First-principles data

1. Sc4BBi2 (I4/mmm), (001) facet, 22.4 Å slab: HISS+SOC electronic density of states near the Fermi level (within about 0.2 eV) 0.635 states/eV per atom
2. InPd4Sb3 (Imm2), (010) facet, 11.2 Å slab: MS-B86bl electronic density of states near the Fermi level (within about 0.2 eV) 0.634 states/eV per atom
3. TiCoAgAl (P4mm), (110) facet, 16.1 Å slab: rVV10 electronic density of states near the Fermi level (within about 0.2 eV) 0.858 states/eV per atom
4. Zr2Si (I4/mmm), (001) facet, 7.6 Å slab: DFT (r2SCAN) electronic density of states near the Fermi level (within about 0.2 eV) 1.104 states/eV per atom
5. CaPtAl2 (R3m), (11-20) surface, 4.3 Å film: DFT (r2SCAN) (remark: doubtful) electronic density of states near the Fermi level (within about 0.2 eV) 0.495 states/eV per atom
6. Pt5Cu (C2/m), (110) facet, 5.3 Å slab: hybrid DFT (HSE06) electronic density of states near the Fermi level (within about 0.2 eV) 0.780 states/eV per atom
7. Sr3Au2Ge2 (C2/m): DFT-PBEsol electronic density of states near the Fermi level (within about 0.2 eV) 0.482 states/eV per atom
8. Rh3Pd (I4/mmm), (100) facet, 5.7 Å slab: TASK electronic density of states near the Fermi level (within about 0.2 eV) 1.592 states/eV per atom